With DFT (PBEsol), we obtain for FeCo2Ni (P4/mmm) (+0.5% biaxial strain in the (100) plane) a volume per atom of 10.6 Å^3/atom.